Mn₃Al₃SiGe₂ in #42 | TM | mixing energy relative to MnAlSi and MnAlGe in the I4mm structure: 7.929 meV per atom